CaLaFeMoO6 in P21, monoclinic was studied in r2SCAN+U (remark: without LO-TO splitting), where its highest Γ-point phonon frequency equals 714 1/cm.

K2Cd2Ge2O7 in C2221 was studied in PBE0 (remark: without LO-TO splitting), where its highest Γ-point phonon frequency equals 856 1/cm.

Within r2SCANh, Ba2PrSbO6 in R-3, rhombohedral (remark: without LO-TO splitting) is found to have a highest Γ-point phonon frequency of 753 1/cm.

Within DFT-r2SCAN, Sn3WO6 in C2/c, monoclinic (remark: without LO-TO splitting) is found to have a highest Γ-point phonon frequency of 914 1/cm.